DFT results

## SiO2(0001) (α-quartz, 9.7 geminal SiOH/nm²), ordered monolayer of the silanetriol C12H28O3Si (O-H* + R-Si(OH)3 → O-Si(OH)2R* + H2O, R = dodecyl), molecules packed at 3.25 per nm², 2 to a cell
BEEF-vdW on rev-vdW-DF2 geometries results
remark: this kind of calculation missed its lab check; such changes were mostly too negative; the silanes aren't cross-linked
change in work function on coating (the step in the vacuum level, with no band bending): 0.31 eV

## low-density amorphous structure of InGaZnO4 at 5.53 grams per cubic centimetre, O atom (bonded to 1 In, 1 Ga and 1 Zn at 1.85 to 2.08 Å), pristine structure from quench run 4
r2SCAN with semicore states results
remark: such values missed their lab check; a learned potential made the glass
quadrupole coupling C_Q of ¹⁷O: 3.70 MHz

## the reaction MoO2(acac)2* + O* → MoO2(CH3C(O)CC(CH3)O)(acac)* + OH* on Mo(110), acac: acetylacetonate
harmonic transition-state theory on rev-vdW-DF2 results
remark: this method missed its lab check on barriers
log10 of the forward rate constant in s⁻¹ (200 °C, per site at unit coverages): 2.1
log10 of the forward rate constant in s⁻¹ (300 °C, per site at unit coverages): 4.0
log10 of the forward rate constant in s⁻¹ (400 °C, per site at unit coverages): 5.3

## a-Al2O3 with an OH site density of 7.2 sites/nm², reaction O-H* + Ru(tmm)(CO)3 → O-Ru(CO)3(tmm·H)* (Ru(tmm)(CO)3 = tricarbonyl(trimethylenemethane)ruthenium) at a full inhibitor layer of bis(dimethylamino)dimethylsilane (bound by SiMe2(NMe2)2 + H* → SiC4H12N* + C2H7N; 1.8 per nm²), surface cell area 1.11 nm²
ωB97M-V//r2SCAN+rVV10 results
remark: not checked against measurements; one patch of a glass that a learned potential made; the slab has a lower form
reaction energy (from the separated reactants to the adsorbed products): 0.49 eV

## interstitial F at the asymmetric 52.2° grain boundary (3 -4 0)/(2 -11 10) (Σ75) in fcc Cu, site ranked 2 of 62 from the most stable by a learned potential, 1.04 solute atoms per nm²
r2SCAN + Landauer transport results
remark: this method missed its lab check on pure metals' clean boundaries; the solute changed the boundary's structure
specific resistance added to the clean boundary's: 0.074 fΩ m²
specific resistance: 0.270 fΩ m²
mean electron reflection probability: 24.0 %
Landauer conductance per area: 0.8878 ×10¹⁵ S/m²

## an isolated pair of neutral Ni and Ge atoms, lowest electronic state found, spin-unrestricted
scalar-relativistic PBE0 results
remark: unlike r2SCAN's
net number of unpaired spins (0.8 Å apart): 0.00

## crystalline germanium (Fd-3m) with 3.4×10²⁰ cm⁻³ of thallium impurities occupying 0.781% of the lattice sites, periodic dopants in the neutral charge state, undoped r2SCAN lattice vectors, spin-orbit effects omitted, bottom of the conduction band taken at L
LAK on r2SCAN geometries results
remark: not checked against measurements
number of free holes per dopant: 1

## Hf(NEtMe)4 adsorbed on Si(111), with one CH3 on each top Si atom, molecular adsorption, coverage 0.65 nm⁻²
r2SCAN+rVV10 in VASP results
remark: not checked against measurements
adsorption energy (negative if bound): -0.67 eV